Calculated properties

Compound & Space group & Functional & ΔH$_{f}$ [eV per atom] \\
\hline
Hf$_{4}$InSnN$_{2}$ & P$\bar{6}$m2 & r2SCAN & -1.11 \\
NiPdO$_{3}$ & R$\bar{3}$ & r2SCAN+U & -0.86 \\
AcMgPuO$_{6}$ & P312 & r2SCAN & -2.94 \\
NaGaPaCl6 & P-31c & r2SCAN+rVV10 & -1.91 \\